Computed values

crystal, case, theory, remark, shortest bond from adsorbate In to surface F [Å]
"InMe3 adsorbed on TiN(111), with a full layer of F in the places of the next N", "intact molecule, surface coverage 1.08 nm^-2", r²SCAN+rVV10, an idealized termination, 2.68